Computed values

When a sheet of GeAsSe (space group Pnna) (3 layers) is calculated with DFT-LDA, the electron affinity is 4.3 eV.

We ran DFT (PBE) on As substituting for Ge in Si4C2SnGe (space group Pm) (1 in 4) and found that its computed gap between filled and empty levels is 0.000 eV.